DFT results

Q: What does LAK on r2SCAN geometries give for an O atom (bonded to 4 In at 2.09 to 2.40 Å) (the higher in coupling of 2 such) in amorphous In-Zn mixed oxide with a molar In-to-Zn ratio of 5:1 (quenched structure 2, no defects) (remark: such values missed their lab check; a learned potential made the glass)?
A: The ¹⁷O quadrupole coupling C_Q (eQV_zz/h) is 4.44 MHz.

Q: What does r2SCAN+rVV10 give for a 5-layer stack of MoS2 in AbA BcB CbC BcB CbC stacking (stacking listed bottom to top, anions in uppercase) (remark: not checked against measurements)?
A: The absolute Γ-point VBM position (referenced to the vacuum above) is -5.534 eV, the layer 1 contribution to the VBM (layers counted from the bottom) is 5 %, the layer 2 contribution to the VBM (layers counted from the bottom) is 26 %, the layer 3 contribution to the VBM (layers counted from the bottom) is 38 %, the layer 4 contribution to the VBM (layers counted from the bottom) is 25 % and the layer 5 contribution to the VBM (layers counted from the bottom) is 5 %.

Task: estimate the scalar-relativistic LDA result for an isolated pair of neutral Li and Cd atoms (lowest electronic state found, relative to the separate atoms) (remark: not checked against measurements).
Answer: potential energy of interaction with the atoms 0.8 Å apart 74.64 eV, potential energy of interaction with the atoms 0.9 Å apart 47.62 eV, potential energy of interaction with the atoms 1 Å apart 30.90 eV, potential energy of interaction with the atoms 1.1 Å apart 20.55 eV, potential energy of interaction with the atoms 1.2 Å apart 14.02 eV and potential energy of interaction with the atoms 1.3 Å apart 9.779 eV

Task: estimate the r2SCAN result for an O atom (bonded to 1 In, 1 Ga and 1 Zn; 2.59 Å from the defect) at an O vacancy (charge +2; the missing O was bonded to 1 Ga and 2 Zn; nearest metals Zn at 1.9 Å, Ga at 2.1 Å, Zn at 2.6 Å, Zn at 2.8 Å and Zn at 3.3 Å) in amorphous InGaZnO4 (remark: not checked against measurements; a learned potential made the glass; without the cell's charged background, about 0.2 eV higher per unit of positive charge; with the core hole its sign may differ).
Answer: O 1s XPS binding energy shift (initial-state approximation) referenced to the mean of all O sites in the defect-free film -0.15 eV and initial-state contribution to the O 1s binding energy shift, referenced to the same atom with no defect present 0.13 eV

Task: estimate the HSE06 on r2SCAN geometries result for an O atom (bonded to 3 Ga at 1.83 to 2.05 Å) in amorphous-phase Ga2O3 (quenched structure 1, no defects) (remark: such values missed their lab check; a learned potential made the glass).
Answer: ¹⁷O quadrupole coupling C_Q (eQV_zz/h) -5.35 MHz

Q: What does r2SCAN with semicore states give for an O atom (bonded to 1 Ga and 2 Zn at 1.81 to 1.94 Å) in amorphous 1:3:6 indium-gallium-zinc oxide (quenched structure 4, no defects) (remark: such values missed their lab check; a learned potential made the glass)?
A: The ¹⁷O quadrupole coupling C_Q (eQV_zz/h) is 4.03 MHz.

Task: estimate the r2SCAN result for orthorhombic Ga8 Rh3 Y3 (#71) (structure optimized with r2SCAN, axes chosen so that c > b > a).
Answer: specific Sharvin conductance, (111) plane 0.381 ×10¹⁵ S/m²

Q: What does HSE06 give for oxygen-vacancy–hydrogen complex near the interface of an amorphous Al2O3 film on amorphous InGa3Zn2O8 (a-InGa3Zn2O8 side of interface 2, d = 0.8 Å) (remark: one site in one model; a lower structure may be missing; the passivant doesn't stay bonded at the defect; includes a wider rearrangement of the stack; not checked against measurements)?
A: The binding energy relative to interstitial H 5.5 Å into amorphous InGa3Zn2O8, bound positive, Fermi level at the amorphous InGa3Zn2O8 valence band edge is -0.08 eV, the E_b (positive if bound) vs. interstitial H 5.5 Å into amorphous InGa3Zn2O8, E_F at mid-gap of amorphous InGa3Zn2O8 is -0.08 eV and the binding energy (positive if bound) relative to interstitial H 5.5 Å into the amorphous InGa3Zn2O8, Fermi level at the CBM of amorphous InGa3Zn2O8 is -0.08 eV.

Q: What does r2SCAN+rVV10 give for tetragonal P42/nmc ZrO2 with Ba substituting 3.12% of the cation sites and charge-compensating vacancies on 1.56% of the O sites (coherent with the (111) plane of the polar phase at -1% biaxial strain, in its own most stable orientation, one SQS supercell (Zr31BaO63)) (remark: this method missed its lab check)?
A: The ΔE relative to the polar Pca2_1 film is 18.1 meV per formula unit.

Task: estimate the HSE06 on r2SCAN geometries result for SiGe (space group F-43m) doped with 8.7×10²⁰ cm⁻³ Bi occupying 3.7% of the Si sublattice (ordered alloy supercell, periodic charge-neutral doping, pristine r2SCAN lattice constants, SOC not included) (remark: this method missed its lab check).
Answer: electron optical mass (pristine host, rigid-band model, same carrier concentration) 0.368 m_0 and unscreened intraband plasma energy ħω_p of the dopant-free host with the Fermi level rigidly shifted to the same electron density 1.80 eV

Task: estimate the ωB97X-D3(BJ) result for gaseous Si(CH3)3(OSiH2OSiH2OSiH2OSiH2Cl).
Answer: permanent dipole moment 1.73 D

Q: What does harmonic transition-state theory on RPBE//rev-vdW-DF2 give for Ru(cyclo-CH2CHCHCHCHCH)(CO)3* → Ru(CO)3* + cyclo-CH2CHCHCHCHCH* on Ru(10-15)?
A: The log10(k_f/s⁻¹) at 200 °C is 10.8, the log10(k_f/s⁻¹) at 300 °C is 11.2, the log10(k_f/s⁻¹) at 400 °C is 11.5 and the log10 of the reverse reaction rate per site in s⁻¹ at unit coverages and 300 °C is -2.3.